First-principles data

When H2Pb2SOI2 (space group Cm, #8) is calculated with optB86b-vdW (remark: doubtful: the cell and its end members may not have kept one structure), the ΔE_mix vs. C2/m HPbOI and C2/m HPbSI is 48.50 meV per atom.